Calculated properties

formula; case; method; remark; result
cubic yttrium oxide; Ge_{Y} center, charge +1, on the Y site with 6 O at 2.25 to 2.33 Å, atom: O with 3 Y at 2.16 to 2.18 Å and 1 Ge at 2.79 Å, 2.8 Å from the defect; r²SCAN ΔSCF; such values missed their lab check; "O 1s core-level binding energy shift from the defect-free crystal -0.24 eV; initial-state component of the oxygen 1s XPS chemical shift, referenced to the defect-free host -0.20 eV; final-state contribution to the O 1s core-level shift relative to the perfect crystal -0.04 eV"
SiO2/4H-SiC stack with (0001) and (000-1) interfaces (model 4); "O atom (bonded to 1 H at 1.00 Å and 2 Si at 1.75 to 1.78 Å; bonded to the added H; 0.9 Å into the amorphous SiO2 from the interface at the Si face (0001) of 4H-SiC) at a regular C-C bond with added H (charge +1; 0.2 Å into the 4H-SiC from the interface at the Si face (0001) of 4H-SiC) in a stack"; PBEsol ΔSCF on HSE06 geometries; "atoms' shifts narrowly missed their lab check; one small model of the interface; the passivant doesn't stay bonded at the defect"; "O 1s XPS peak shift toward higher binding energy from the average position inside the amorphous SiO2 before the defect is introduced 2.09 eV; initial-state (IS) core-level shift ΔE_IS of O 1s, with the mean binding energy inside the defect-free amorphous SiO2 taken as zero 2.59 eV; final-state term in ΔE_B(O 1s), taking the interior mean of the defect-free amorphous SiO2 as zero -0.50 eV"
amorphous In-Ga-Zn oxide (In:Ga:Zn = 10:1:1); "O atom (neighbours In at 2.07 Å (which has 5 O), In at 2.19 Å (5 O), In at 2.29 Å (5 O), In at 2.43 Å (6 O); 3.05 Å from the defect) at an O vacancy holding one H (charge -1; as H on metal; the missing O was bonded to 4 In; nearest metals In at 1.7 Å, In at 1.9 Å, In at 2.2 Å, In at 3.1 Å and In at 3.7 Å)"; LAK ΔSCF on r²SCAN geometries; "not checked against measurements; a learned potential made the glass; it may ionize in a larger cell; metals trap two of the electrons, and in HSE06 such forms are almost never as stable as charge +1; without the cell's charged background, about 0.2 eV higher per unit of positive charge"; O 1s binding energy relative to the average for oxygen in the defect-free film 0.13 eV
monoclinic-phase HfO2(001) capacitor with TaC(001) electrodes; "O atom (bonded to 2 Hf at 1.92 to 1.96 Å with an angle of 110°; 2.4 Å into the monoclinic HfO2(001) from the electrode's outer plane) in a stack"; r²SCAN ΔSCF; "atoms' shifts narrowly missed their lab check; one small model of the interface; the shift's zero is unsure by a few tenths of an eV"; O 1s core-level shift with respect to the mean binding energy 3–5.5 Å from the metal in m-HfO2(001) -0.94 eV
dehydrated amorphous SiO2 with strained, exposed Si sites and 1.4 free OH/nm²; O atom (bonded to C, and to Si of the surface) of intact adsorbed MeCHO, adsorbed at a surface density of 0.69 × 10¹⁴ per cm²; HSE06 ΔSCF on r²SCAN+rVV10 geometries; "not checked against measurements; one small patch, and a learned potential made the glass; the surface is metastable, as it has a lower form; at best metastable, as a reacted form is lower; less sure, as electrons probably drifted into a level that the hole pulls down"; core-level O 1s binding-energy shift (relative to O bonded to C in gaseous MeCHO) 2.28 eV
non-crystalline Al2O3 layer over a non-crystalline InGa3Zn2O8 underlayer; "O atom (bonded to 1 H at 0.98 Å, 1 Al at 1.84 Å and 1 Ga at 1.88 Å; bonded to the added H; 0.2 Å into the amorphous InGa3Zn2O8 from the interface) at an O vacancy with added 2 H (charge +4; 0.7 Å into the amorphous InGa3Zn2O8 from the interface) in a stack"; PBEsol ΔSCF on HSE06 geometries; "atoms' shifts narrowly missed their lab check; one small model of the interface; includes a wider rearrangement of the stack; the passivant doesn't stay bonded at the defect"; "O 1s XPS peak shift toward higher binding energy from the average position inside the amorphous InGa3Zn2O8 before the defect is introduced 2.27 eV; initial-state (IS) core-level shift ΔE_IS of O 1s, with the mean binding energy inside the defect-free amorphous InGa3Zn2O8 taken as zero 1.18 eV; final-state term in ΔE_B(O 1s), taking the interior mean of the defect-free amorphous InGa3Zn2O8 as zero 1.09 eV"
clean C54-TiSi2(001); "O atom (in ClMoO2; bonded to Mo, and to Ti of the surface) of reacted MoO2Cl2 (split into ClMoO2 (on Si and Ti) and Cl (on Ti)), adsorbed at a surface density of 0.64 × 10¹⁴ per cm²"; r²SCAN ΔSCF on r²SCAN+rVV10 geometries; "not checked against measurements; the thin slab distorts; the surface is metastable, as it has a lower form; other products may be lower"; "O 1s CLS vs. Mo-bonded O in gas-phase MoO2Cl2 (WF of the adsorbate-free surface added) -4.58 eV; ΔBE_initial(O 1s) vs. O bonded to Mo in MoO2Cl2(g), with Φ of the adsorbate-free surface added -1.72 eV; O 1s BE shift due to final-state effects, referenced to O bound to Mo in MoO2Cl2 vapor (WF of the adsorbate-free surface added to the BE) -2.86 eV"
monoclinic HfO2(010) between TiN(001) electrodes with 3.7 more O per nm²; "O atom (bonded to 1 Al at 1.84 Å and 2 Hf at 2.02 to 2.15 Å; bonded to the added Al; 4.1 Å into the monoclinic HfO2(010) from the electrode's outer plane) at Al on Hf's site (3.3 Å into the monoclinic HfO2(010) from the electrode's outer plane) in a stack"; LAK ΔSCF on r²SCAN geometries; "atoms' shifts narrowly missed their lab check; one small model of the interface"; ΔBE (O 1s, same atom, with defect minus without) -0.06 eV
low-density a-InGaZnO4 (ρ = 4.75 g/cm³); O atom (neighbours Ga at 1.85 Å (which has 4 O), Zn at 1.94 Å (4 O), In at 2.17 Å (5 O), In at 2.31 Å (5 O)), pristine structure from quench run 4; LAK ΔSCF on r²SCAN geometries; "not checked against measurements; a learned potential made the glass"; O 1s binding energy relative to the average for oxygen in the defect-free film 0.41 eV
sinoite (disilicon dinitride oxide); (P_{Si} + H_{i}) complex, charge 0, atom: O with 1 P at 1.61 Å and 1 Si at 1.65 Å, 1.6 Å from the defect; PBEsol ΔSCF on r²SCAN geometries; such values missed their lab check; O 1s core-level binding energy shift from the defect-free crystal 0.16 eV
amorphous In-Ga-Zn oxide (In:Ga:Zn = 2:2:1); "O atom (neighbours Zn at 1.86 Å (which has 4 O), Zn at 1.86 Å (5 O), In at 2.07 Å (6 O); 2.75 Å from the defect) at interstitial H (charge -1; as H on metal; nearest metals Zn at 1.6 Å, In at 1.9 Å, In at 3.0 Å, Zn at 3.3 Å and Zn at 3.3 Å)"; r²SCAN ΔSCF; "not checked against measurements; a learned potential made the glass; usually not the lowest form at this charge; includes a lasting rearrangement of the glass; without the cell's charged background, about 0.2 eV higher per unit of positive charge"; O 1s binding energy relative to the average for oxygen in the defect-free film -0.85 eV
HfO2/SiO2/strained-Si0.75Ge0.25(001) stack (Si in-plane lattice parameter); "O atom (bonded to 2 Si at 1.63 Å with an angle of 134°; 2.9 Å into the amorphous SiO2 from the Si0.75Ge0.25/SiO2 interface at the channel's upper face) in a stack"; HSE06 ΔSCF; "atoms' shifts narrowly missed their lab check; one small model of the interface; the alloy is an ordered stand-in"; ΔE_B(O 1s) relative to the average inside the amorphous SiO2 on the upper channel face 0.02 eV